Calculated properties

| Compound | Symmetry | Case | Functional | Result |
|---|---|---|---|---|
| Ni3Pt5O12 | Immm | - | r2SCAN+U | total magnetic moment per atom 0.00 Bohr magnetons per atom |
| YRh2Sn | Fm-3m, no. 225 | - | DFT-r2SCAN | volume 18.1 Å³/atom |
| LaMoBO6 | P2_1, no. 4 | - | r2SCAN+rVV10 | calculated bandgap energy 4.44 eV |
| LiGdBi | Pnma | - | r2SCAN+rVV10 | total magnetic moment per atom 2.67 Bohr magnetons per atom |
| MnAs2O7 | C2, no. 5 | ion: Mg, by: interstitial | the learned potential PET-OMat (on structures that it relaxed and DFT didn't) | Mg interstitial migration energy E_m (machine learning interatomic potential) 1.49 eV; ML-potential 3D percolation barrier for interstitial Mg migration 2.65 eV |
| RbCrSnO4 | Pm | - | r2SCAN+U | volume 15.6 Å³/atom |
| Cs4Li2In2Pb7 | C2, no. 5 | - | DFT-HSE06 | calculated minimum direct band gap 1.18 eV |
| Ba4SnTeS4 | Pmn21 | - | DFT-r2SCAN | calculated bandgap energy 0.87 eV |
| Ti3V3BP2 | P-62m, no. 189 | - | DFT-r2SCAN | modulus of rigidity (G) 119 GPa; modulus of elasticity in tension 295 GPa |
| WSeCl3 | C2/m, no. 12 | - | r2SCAN+rVV10 | crystallographic density D_x 5.11 g/cc; signed distance to the hull of all other phases (positive above) -15 meV/atom; E_coh 3.99 eV atom⁻¹ |
| MgTiN2 | R-3m | - | r2SCAN+rVV10 | crystallographic density D_x 4.28 g/cc; signed distance to the hull of all other phases (positive above) -126 meV/atom; E_coh 5.71 eV atom⁻¹ |
| BaMgZn4P4 | P-3m1 | - | DFT-r2SCAN | formation energy per atom -0.63 eV atom⁻¹ |
| Nb2I5Cl | Pmmn, no. 59 | NM calculation | r2SCAN+D4 | volume 35.1 Å³/atom |
| CrAs2O7 | C2/c, no. 15 | - | r2SCAN+U | largest atom-resolved magnetic moment 1.95 μ_B; spontaneous magnetization 0.25 T; absolute DOS spin polarization at E_F 100 %; FM stabilisation energy against the most favourable competing order 5 meV per magnetic atom |
| SbTe | P-3m1 | - | vdW-DF-cx | formation energy per atom -0.10 eV atom⁻¹ |
| La2ScGaO6 | R-3, no. 148 | - | DFT-r2SCAN | crystallographic density D_x 6.48 g/cc; signed distance to the hull of all other phases (positive above) 17 meV/atom; E_coh 6.57 eV atom⁻¹ |
| Ba4Ti2O5Cl4 | P4/mmm, no. 123 | - | r2SCAN+U | largest atom-resolved magnetic moment 0.62 μ_B; spontaneous magnetization 0.00 T; absolute DOS spin polarization at E_F 0.0 %; FM stabilisation energy against the most favourable competing order -7 meV per magnetic atom |
| Pd4AuHg2Sn | P4/mmm, no. 123 | - | DFT-r2SCAN | incompressibility 139 GPa |
| Hf4TaNb3O18 | P1, no. 1 | - | HSE06 with spin-orbit coupling | calculated bandgap energy 3.96 eV |
| rock salt MgTe | - | - | DFT-r2SCAN | total magnetic moment per atom 0.00 Bohr magnetons per atom |
| NaFeOSe | Pna2_1, no. 33 | - | DFT-r2SCAN | largest atom-resolved magnetic moment 3.33 μ_B; spontaneous magnetization 0.00 T; FM stabilisation energy against the most favourable competing order -441 meV per magnetic atom |
| BaAuAs | P6_3/mmc, no. 194 | - | DFT-r2SCAN | crystallographic density D_x 8.22 g/cc; signed distance to the hull of all other phases (positive above) -148 meV/atom; E_coh 3.86 eV atom⁻¹; density of states at the Fermi level 0.04 per eV per atom |
| MoPt5Si | P4/mmm | - | DFT-r2SCAN | total magnetic moment per atom 0.24 Bohr magnetons per atom |
| Sr3CaFe4O12 | P4/mmm, no. 123 | - | DFT-r2SCAN | largest atom-resolved magnetic moment 3.10 μ_B; spontaneous magnetization 0.81 T; absolute DOS spin polarization at E_F 3 %; FM stabilisation energy against the most favourable competing order 6 meV per magnetic atom |